Simulation summary

formula & space group & case & theory & remark & result \\
\hline
orthorhombic AgLaBaTe2S & Cmcm & evaluated at temperature T = 600 K & r2SCAN+rVV10 & - & lattice thermal conductivity along the a axis within a single 100 nm grain 0.94 W/m-K; lattice contribution to the thermal conductivity along b within one grain of size 100 nm 0.62 W/m-K; single-grain lattice thermal conductivity κl (c axis, 100 nm grain) 0.86 W/m-K \\
RbAlVF6 & Imma & - & r2SCAN+U & has imaginary modes; without LO-TO splitting & highest-frequency Γ mode without LO–TO splitting 656 cm^-1 \\
Ca2GeBr6 & P-31m & at 300 K & r2SCAN+rVV10 & - & cubic anharmonic force as a percentage of the harmonic force at classical thermal displacements 25; percentage contribution of four-phonon processes to the scattering of heat-carrying phonons 14; coherence contribution to lattice thermal conductivity in percent 12 \\
tetragonal AgCu3 & P4/nmm & - & DFT (r2SCAN) & - & temperature coefficient of resistivity at 300 K 0.36 % per K; resistivity ρ at T = 77 K 0.44 μΩ cm; lowest 8 nm nanowire resistivity among the three axes at 300 K 9.8 μΩ cm; current-weighted carrier mean free path ℓ (300 K) 32 nm; Drude scattering time τ at 300 K 27 fs; Wiedemann–Franz electronic thermal conductivity at 300 K 290 W/m-K \\
tetragonal Ga2CuAsS2 & I-4m2 & - & DFT (r2SCAN) & - & formation energy from the elements -0.59 eV/atom \\
TbAuGe & P63mc & - & r2SCAN + SOC & The undoped crystal's own electrons and holes change the coefficient by 10 μV/K or more up to 10²⁰ per cm³ at 300 K, up to 10²⁰ at 600 K and up to 10²⁰ at 900 K, and the second set's often at heavier doping and lower temperature too. Those values, of which some even have their sign reversed, hang on the overlap, and on giving electrons and holes the same relaxation time. r2SCAN can close a real gap. In the DFT code and without spin-orbit coupling, HSE06 gives these bands no gap & Seebeck coefficient S (undoped, DOS scattering, 300 K) 99 uV/K; Seebeck coefficient S (undoped, DOS scattering, 600 K) 58 uV/K; Seebeck coefficient S (undoped, DOS scattering, 900 K) 44 uV/K \\
NdNbO4 & C2/c & - & DFT (r2SCAN) & - & rms atomic displacement of neodymium per Cartesian direction at 298 K 0.068 Å; rms atomic displacement of niobium per Cartesian direction at 298 K 0.069 Å; rms atomic displacement of oxygen per Cartesian direction at 298 K 0.090 Å \\
monoclinic SbP3O9 & Cc & mobile electrons & r2SCAN + SOC & - & 900 K Seebeck coefficient when doped to 1e+18 carriers per cubic centimeter -718 uV/K; 900 K Seebeck coefficient when doped to 1e+19 carriers per cubic centimeter -520 uV/K; 900 K Seebeck coefficient when doped to 1e+20 carriers per cubic centimeter -322 uV/K; 900 K Seebeck coefficient when doped to 1e+21 carriers per cubic centimeter -125 uV/K \\
Ga2Se2S & Imm2 & - & r2SCAN+rVV10 & - & gravimetric heat capacity at constant volume (298 K) 0.349 J g⁻¹ K⁻¹ \\
monoclinic FeYBa2O5 & P2_1/c & - & r2SCAN+U & - & E above hull 0.0 meV per atom; theoretical density 5.51 g cm⁻³ \\
orthorhombic BeCdSe2 & Pna2_1 & - & DFT (r2SCAN) & - & phonon free energy at 50 K 39 meV per atom; phonon free energy at 100 K 35 meV per atom; phonon free energy at 200 K 16 meV per atom; phonon free energy at 298 K -13 meV per atom; phonon free energy at 600 K -142 meV per atom; phonon free energy at 1000 K -371 meV per atom \\
βII-lithium orthovanadate & - & evaluated at temperature T = 600 K & DFT (r2SCAN) & - & lattice thermal conductivity along the a axis within a single 100 nm grain 6.1 W/m-K; lattice contribution to the thermal conductivity along b within one grain of size 100 nm 4.4 W/m-K; single-grain lattice thermal conductivity κl (c axis, 100 nm grain) 7.0 W/m-K \\